First-principles data

MgGa2GeN4 (I-42m), (100) surface, 11.4 Å film
functional: PBEsol+D3
electron affinity χ: 5.56 eV